DFT results

Within HSE06 ΔSCF on r2SCAN geometries, Y on Hf's site next to interstitial H in HfZrO4 (Pc) (polar orthorhombic phase, Hf and Zr in alternate (001) planes, charge -2, atom: Y with 7 O at 2.23 to 2.43 Å and 1 H at 2.38 Å, part of the defect) (remark: such values missed their lab check, which had only other elements) is found to have an Y 3d XPS chemical shift vs. Y on the Hf site (q = -1) of 0.11 eV. The Si_{Hf}–Y_{Hf} complex in monoclinic HfO2 (P21/c) (charge -1, atom: Y with 7 O at 2.13 to 2.38 Å, part of the defect) was studied in PBEsol ΔSCF on r2SCAN geometries (remark: such values missed their lab check, which had only other elements), where its Y 3d XPS chemical shift vs. Y on the Hf site (q = -1) equals 0.41 eV.